DFT results

| formula | system | theory | force pulling the W back (at 15.54 fs) [eV/Å] | force pulling the W back (at 32.35 fs) [eV/Å] | force pulling the W back (at 47.31 fs) [eV/Å] | force pulling the W back (at 68.31 fs) [eV/Å] | force pulling the W back (at 89.31 fs) [eV/Å] | force pulling the W back (at 116.31 fs) [eV/Å] |
|---|---|---|---|---|---|---|---|---|
| initially bare W(110), then modified (added O: 3.5 per nm²) | recoil ejection of W from the surface, kick along the outward normal to the W atom, which has 10 W-W and 1 W-O bonds to the surface and lies 1.15 Å below the highest atom, 0.85 nm² cell at 0 K, one trajectory after a recoil of 12.17 eV | r2SCAN molecular dynamics | 4.10 | 3.14 | 3.47 | 3.49 | 2.95 | 2.99 |